Simulation summary

PET-MAD-S 1.6 (machine-learned potential) run on AsIn3PSb [P3m1] finished: ΔEf = -0.29 eV atom⁻¹
SevenNet-l3i5 (machine-learned potential) run on GaInS6Sc2 [Cm] finished: ΔEf = -1.19 eV atom⁻¹
LDA run on CdCl2O2Ti [Pmm2] (remark: doubtful: it includes the strain energy of another functional's geometry) finished: ΔEf = -2.08 eV atom⁻¹
rev-vdW-DF2 run on alpha-HO2Sc [Pnma] finished: ΔEf = -2.78 eV atom⁻¹ [expt.: HO2Sc (orthorhombic): formation enthalpy = -1093.3 kJ/mol (298 K)]
SevenNet-l3i5+D3(BJ) (machine-learned potential) run on BaCaO6Ti2 [Amm2] finished: ΔEf = -3.18 eV atom⁻¹
PET-MAD-S 1.6 (machine-learned potential) run on Cu3TaSe2S2 [Cmm2] finished: ΔEf = -0.68 eV atom⁻¹
PBEsol run on Ag3LiS2 [Ibam] finished: ΔEf = -0.36 eV atom⁻¹
PBEsol run on MoO6W [P4/mmm] finished: ΔEf = -2.04 eV atom⁻¹